Formula	Symmetry	Functional	Energy of formation [eV/atom]	measured
zinc blende mercury telluride	-	r²SCAN+rVV10	-0.16	formation enthalpy -7.6 kcal/mol (298 K)
Zn$_2$CoSiO$_5$	C2/m	r²SCAN+U	-2.03	-
Ca4SbAsO	I4mm	DFT (r2SCAN)	-1.91	-
Al2Ti7O15	C2/m	DFT (r2SCAN)	-3.26	-